Computed values

Crystal	Space group	System	Theory	Remark	Result
cubic Cs₂LuAgCl₆	Fm3̄m, no. 225	neutral antisite Cs on the Ag sublattice, periodic cell with 40 atoms	r2SCAN meta-GGA	-	calculated largest E_g near the Fermi energy 4.181 eV; calculated energy separation between the highest filled and lowest empty states 4.181 eV
tetragonal YRuSn₃	I4mm, no. 107	(100) surface, 7.0 Å thick	DFT-LDA	doubtful: the cell's symmetry or starting geometry may have kept it from a lower structure	density of states N(E) averaged over approximately E_F ± 0.2 eV 0.751 states/eV per atom
monoclinic Co₂AlSi	P2₁, no. 4	-	GGA-PBEsol	-	density of states N(E) averaged over approximately E_F ± 0.4 eV 0.657 states/eV per atom; spin polarization P close to the Fermi level -25.06 %; maximum local spin moment 0.464 μ_B; mixing energy relative to CoSi and CoAl in the P213 structure -29.68 meV per atom
tetragonal Hf₄PdCu	P4/mmm, no. 123	(110) surface, 4.5 Å thick	r2SCAN+D3(BJ)-ATM	-	work function φ 3.87 eV
monoclinic ordered Mg₀.₂Cd₀.₄Zn₀.₄O	Cm, no. 8	Hg-for-Zn substitution (site 2 of 2), 1/6 substitution	HSE06 hybrid DFT	-	substitutional energy 2.86 eV
tetragonal ScFeCo₂C	P4/mmm, no. 123	-	GGA-PBEsol	-	shear sound speed (polycrystalline) 4.124 km/s; Debye temperature Θ_D from the average sound velocity 620.7 K
tetragonal LaHf₂Ir₂	I4/mmm, no. 139	(100) surface, 4.5 Å thick	r2SCAN meta-GGA	-	E_surf 1.61 J m-2
Sr9In3O2	P-3m1	neutral In interstitial, 28-atom cell	PBEsol+D3(BJ)	-	density of states N(E) averaged over approximately E_F ± 0.4 eV 0.868 states/eV per atom